Calculated properties

We ran r2SCAN+rVV10 shifted to the HSE06 gap on In2Sn2Se5 (C2/m) and found that its long-wavelength index of refraction is 3.56, its high-frequency dielectric constant is 12.6, its index of refraction n for 589 nm light is 3.73, its birefringence Δn at long wavelengths is 0.887, its refractive-index anisotropy at 589 nm is 1.392 and its energy at which direct absorption first reaches 1 per micrometre is 0.66 eV.
When monoclinic UH2I2Cl2 (C2/m) is calculated with r2SCAN+rVV10 shifted to the HSE06 gap, the long-wavelength index of refraction is 1.87, the high-frequency dielectric constant is 3.49, the index of refraction n for 589 nm light is 1.92, the birefringence Δn at long wavelengths is 0.109, the refractive-index anisotropy at 589 nm is 0.142 and the V_d is 19.
We ran r2SCAN+rVV10 shifted to the HSE06 gap on CsIn2PuBr6 (P1) and found that its long-wavelength index of refraction is 1.92, its high-frequency dielectric constant is 3.68, its index of refraction n for 589 nm light is 1.98, its birefringence Δn at long wavelengths is 0.062, its refractive-index anisotropy at 589 nm is 0.071 and its V_d is 20.
We ran r2SCAN+rVV10 shifted to the HSE06 gap on monoclinic BiPaS4 (P2/m) and found that its long-wavelength index of refraction is 2.74, its high-frequency dielectric constant is 7.50, its index of refraction n for 589 nm light is 3.00, its birefringence Δn at long wavelengths is 0.512, its refractive-index anisotropy at 589 nm is 0.676 and its energy at which direct absorption first reaches 1 per micrometre is 2.79 eV.
When tetragonal Fr2PoBr2Cl4 (I4/mmm) is calculated with r2SCAN shifted to the HSE06 gap+SOC, the long-wavelength index of refraction is 2.05, the high-frequency dielectric constant is 4.20, the index of refraction n for 589 nm light is 2.21, the birefringence Δn at long wavelengths is 0.147, the refractive-index anisotropy at 589 nm is 0.253 and the V_d is 6.0.
We ran r2SCAN shifted to the HSE06 gap on hexagonal Na6BeO4 (P6_3mc) and found that its long-wavelength index of refraction is 1.63, its high-frequency dielectric constant is 2.67, its index of refraction n for 589 nm light is 1.67, its birefringence Δn at long wavelengths is 0.024, its refractive-index anisotropy at 589 nm is 0.030 and its V_d is 20.
We ran r2SCAN+rVV10 shifted to the HSE06 gap on AcUS4 (C2/c) and found that its long-wavelength index of refraction is 2.58, its high-frequency dielectric constant is 6.64, its index of refraction n for 589 nm light is 2.78, its birefringence Δn at long wavelengths is 0.304, its refractive-index anisotropy at 589 nm is 0.359 and its energy at which direct absorption first reaches 1 per micrometre is 2.48 eV.
We ran r2SCAN+rVV10 shifted to the HSE06 gap on orthorhombic C3H4N6O4 (Pna2_1) and found that its long-wavelength index of refraction is 2.03, its high-frequency dielectric constant is 4.14, its index of refraction n for 589 nm light is 2.37, its birefringence Δn at long wavelengths is 0.196, its refractive-index anisotropy at 589 nm is 0.499 and its energy at which direct absorption first reaches 1 per micrometre is 2.55 eV.
When monoclinic CsW(PO4)2 (C2/m) is calculated with r2SCAN+U shifted to the HSE06 gap, the long-wavelength index of refraction is 1.81, the high-frequency dielectric constant is 3.26, the index of refraction n for 589 nm light is 1.83, the birefringence Δn at long wavelengths is 0.034, the refractive-index anisotropy at 589 nm is 0.117 and the energy at which direct absorption first reaches 1 per micrometre is 1.86 eV.
When orthorhombic Ba2NbO3N (Cmcm) is calculated with r2SCAN shifted to the HSE06 gap, the long-wavelength index of refraction is 2.39, the high-frequency dielectric constant is 5.71, the index of refraction n for 589 nm light is 2.40, the birefringence Δn at long wavelengths is 0.351, the refractive-index anisotropy at 589 nm is 0.216 and the energy at which direct absorption first reaches 1 per micrometre is 1.51 eV.
When tetragonal NdTeCl (P4/nmm) is calculated with r2SCAN+rVV10 shifted to the HSE06 gap, the long-wavelength index of refraction is 2.84, the high-frequency dielectric constant is 8.06, the index of refraction n for 589 nm light is 3.12, the birefringence Δn at long wavelengths is 0.217, the refractive-index anisotropy at 589 nm is 0.300 and the energy at which direct absorption first reaches 1 per micrometre is 1.35 eV.
We ran r2SCAN shifted to the HSE06 gap on orthorhombic LaInS3 (Pnma) and found that its long-wavelength index of refraction is 2.76, its high-frequency dielectric constant is 7.60, its index of refraction n for 589 nm light is 3.04, its birefringence Δn at long wavelengths is 0.055, its refractive-index anisotropy at 589 nm is 0.049 and its energy at which direct absorption first reaches 1 per micrometre is 2.21 eV.